Computed values

r2SCAN predicts that rhombohedral La2Rh3Ni (R-3m) has a lattice constant a of 5.474 Å and a c-axis length of 12.50 Å.

PBEsol gives hexagonal Ti3Co3Ge2Si (P-62m) a lattice constant a of 6.078 Å and a c-axis length of 3.658 Å.